DFT results

| compound | symmetry | method | net moment [μB/atom] |
|---|---|---|---|
| ZrRuSb | P-62m | r2SCAN | 0.0 |
| Be8P2Se5 | No. 137 | r2SCAN+rVV10 | 0.0 |
| SrTh(O2)3 | No. 200 | r2SCAN | 0.0 |
| La3Sn | No. 223 | r2SCAN+rVV10 | 0.3 |